Calculated properties

In₂CuAsTe₂ (space group I4̄m2, tetragonal); HSE06; calculated least direct gap 0.61 eV